r²SCAN predicts that GdPdTl in #189 has a shear modulus of 30 GPa and a Young's modulus of 82 GPa.